formula & system & functional & remark & E$_{elec}$(products) − E$_{elec}$(reactants) [eV] & thermodynamic driving force as ΔG of reaction at 200 °C, each gas at 1 bar [eV] & thermodynamic driving force as ΔG of reaction at 300 °C, each gas at 1 bar [eV] & thermodynamic driving force as ΔG of reaction at 400 °C, each gas at 1 bar [eV] \\
\hline
reaction 3/4 Ni2Si(s) + SiH3Cl(g) → 3/2 NiSi(s) + 1/4 SiCl4(g) + 3/2 H2(g) & - & RPBE//rev-vdW-DF2 & not checked against measurements & -0.24 & -0.56 & -0.61 & -0.67 \\
reaction Rh(EtCp)(chd)(g) + 13/2 N2H4(g) → Rh(s) + 13 HCN(g) + 15 H2(g) & chd: 1,3-cyclohexadiene & rev-vdW-DF2 & this method missed its lab check, putting depositions too far uphill & 15.70 & -2.30 & -5.18 & -8.12 \\
reaction Mo((CH3)3CN)2(N(CH3)2)2(g) + 8 CH3OH(g) → Mo(s) + 2 HN(CH3)2(g) + 8 HCHO(g) + N2(g) + 8 CH4(g) & - & optB88-vdW//rev-vdW-DF2 & this method missed its lab check, putting depositions too far uphill & 4.08 & -3.87 & -5.25 & -6.62 \\
reaction Ni(iPr-amd)2(g) → Ni(s) + 2 CH3CH(CH3)NCHCH3(g) + 2 CH3CN(g) + C2H4(g) + H2(g) & iPr-amd: N,N'-diisopropylacetamidinate & optB88-vdW//rev-vdW-DF2 & this method missed its lab check, putting depositions too far uphill & 3.19 & -1.43 & -2.26 & -3.09 \\
reaction Ru(CH2CHCHCH2)(PhEt)(g) + H2(g) → Ru(s) + PhEt(g) + 2 C2H4(g) & PhEt: ethylbenzene & r²SCAN+rVV10//rev-vdW-DF2 & this method missed its lab check, putting depositions too far uphill & -0.80 & -1.75 & -1.97 & -2.18 \\
reaction 8/7 MoSi2(s) + MoI4(g) → 3/7 Mo5Si3(s) + SiI4(g) & - & rev-vdW-DF2 & this method missed its lab check, putting depositions too far uphill & -1.22 & -1.12 & -1.11 & -1.08 \\
the reaction 8/3 MoSi2(s) + Mo(C6H6)2(g) → 11/3 MoC(s) + 16/3 SiC(s) + 3 CH4(g) & - & rev-vdW-DF2 & this method missed its lab check, putting depositions too far uphill & -5.95 & -7.26 & -7.45 & -7.65 \\
the reaction MoCl5(g) + 13/2 SiHCl3(g) → MoSi2(s) + 9/2 SiCl4(g) + 13/2 HCl(g) & - & r²SCAN+rVV10//rev-vdW-DF2 & this method missed its lab check, putting depositions too far uphill & 0.47 & -1.25 & -1.59 & -1.92 \\
reaction 2 Co(iPr-dad)2(g) + 9 Al(CH3)3(g) + 49/6 H2(g) → Co2Al9(s) + 76/9 CH3CHCH2(g) + 8 HCN(g) + 77/3 CH4(g) & iPr-dad: 1,4-diisopropyl-1,4-diazabutadiene & r²SCAN+rVV10//rev-vdW-DF2 & this method missed its lab check, putting depositions too far uphill & -3.00 & -17.39 & -20.37 & -23.26 \\
reaction 3/4 WSi2(s) + WO2Cl2(g) → SiO2(s) + 7/4 W(s) + 1/2 SiCl4(g) & - & RPBE//rev-vdW-DF2 & this method missed its lab check, putting depositions too far uphill & -2.79 & -2.08 & -1.95 & -1.81 \\
the reaction Al(C2H5)3(g) + Ni(CO)4(g) → NiAl(s) + 3 C2H4(g) + 4 CO(g) + 3/2 H2(g) & - & rev-vdW-DF2 & this method missed its lab check, putting depositions too far uphill & 4.19 & -0.50 & -1.35 & -2.19 \\
the reaction 7 AlH3(N(CH3)3)(g) + Ta(CH3)3Cl2(g) → Al3Ta(s) + 3 AlH2(CH3)(g) + AlHCl2(g) + 7 N(CH3)3(g) + 7 H2(g) & - & optB88-vdW//rev-vdW-DF2 & this method missed its lab check, putting depositions too far uphill & 2.01 & -4.83 & -6.13 & -7.43 \\
reaction Ir(acac)3(g) + 9/2 H2(g) → Ir(s) + 3 CH3CHCH2(g) + 3 CH2CO(g) + 3 H2O(g) & acac: acetylacetonate & rev-vdW-DF2 & this method missed its lab check, putting depositions too far uphill & 2.80 & -0.78 & -1.57 & -2.34 \\
reaction 86 TiAl(s) + [Al(N(CH3)2)3]2(g) → 44 TiAl2(s) + 6 Ti2N(s) + 18 TiH2(s) + 12 TiC(s) & - & rev-vdW-DF2 & this method missed its lab check, putting depositions too far uphill & -54.39 & -52.74 & -51.76 & -50.84 \\
the reaction Ti(N(CH3)2)2Cl2(g) + 3/2 [AlI3]2(g) + 7/2 H2(g) → TiAl(s) + 2 AlCl(g) + 2 CH3NCH2(g) + 9 HI(g) & - & optB88-vdW//rev-vdW-DF2 & this method missed its lab check, putting depositions too far uphill & 16.34 & 10.66 & 9.63 & 8.61 \\
reaction 4 CoAl(s) + Co(iPr-dad)2(g) → 4 AlN(s) + 5 Co(s) + 8 C(s) + 8 CH4(g) & iPr-dad: 1,4-diisopropyl-1,4-diazabutadiene & optB88-vdW//rev-vdW-DF2 & this method missed its lab check, putting depositions too far uphill & -13.22 & -18.00 & -18.84 & -19.67 \\